Simulation summary

formula; symmetry; system; theory; εzz (z normal to the (001) plane) [%]
AuH5Rb2; I4mm, tetragonal; biaxial ε∥ = +2.4%, (001) plane; HSE06; -1.927
YInGa2N4; I-4; -1.2% biaxial strain in the (001) plane; r²SCAN; 1.899
LiGaSeS; I212121; +1.5% biaxial strain in the (001) plane; r²SCAN; -1.886
AgInMn2Te4; I-42m, tetragonal; biaxial ε∥ = +0.75%, (001) plane; HSE06; -1.039
AgBiF4; I4_1/amd, tetragonal; biaxial ε∥ = +0.8%, (001) plane; HSE06; -0.652
AgAsCu2Te4; I-42m, tetragonal; biaxial ε∥ = +1.6%, (001) plane; r²SCAN; -2.148
CdN2Si; I-42d, tetragonal; biaxial ε∥ = -2.25%, (001) plane; r²SCAN; 3.043
GePbTe4; I422, tetragonal; biaxial ε∥ = -0.5%, (001) plane; r²SCAN; 0.462
CaO4Ru; I4_1/a, tetragonal; biaxial ε∥ = -1%, (001) plane; HSE06; 0.868
Ba2HfS4; I4/mmm, tetragonal; biaxial ε∥ = -0.75%, (001) plane; r²SCAN; 0.408
LuP2Ti2Zr; I4mm, tetragonal; biaxial ε∥ = +0.75%, (001) plane; r²SCAN; -0.424
ordered Rb2S0.5Se0.5; P4/mmm, tetragonal; biaxial ε∥ = +1%, (001) plane; r²SCAN; -0.749